| Crystal | Space group | Theory | Remark | Energy of mixing from Sr4ZnAu and Ba4ZnAu in the P4/mmm structure [meV/atom] |
|---|---|---|---|---|
| orthorhombic BaSr3ZnAu | Pmm2 | AM05 | doubtful: it includes the strain energy of another functional's geometry | -0.372 |